Calculated properties

Within r2SCAN, neutral antisite niobium on the lithium sublattice (Nb_Li) (site 1 of 3) in Li₅NbO₅ (C2/c) (44-atom simulation cell, with respect to the elemental phases) is found to have a defect formation enthalpy ΔHf of 3.56 eV.
Within PBEsol, a neutral Nb vacancy in Nb6Mn3O11 (P-3m1) (40-atom cell, from the pure elements) (remark: not the ground state) is found to have a defect formation enthalpy ΔHf of 3.14 eV.
A neutral vacant fluorine site (Va_F) (site 5 of 6) in BaRh₂F₁₂ (P-1) (30-atom simulation cell, with respect to the elemental phases) was studied in rVV10, where its defect formation enthalpy ΔHf equals 2.73 eV.
Within PBEsol, a neutral S vacancy in PdPS (P213) (24-atom cell, from the pure elements) is found to have a defect formation enthalpy ΔHf of 2.01 eV.